DFT results

Calculations on SiSeS in #6 with rev-vdW-DF2 (remark: doubtful: it relaxed to a cell whose proportions differ from the given one's by over 8%) yield an energy per atom referenced to the Pbcm-ordered phase with 33% unlike pairs of 2.953 meV per atom.